First-principles data

BaAg2GeS4 (space group I222), (001) surface, 15.9 Å film
functional: PET-OMat-S (machine-learned potential)
surface energy: 0.23 J m⁻²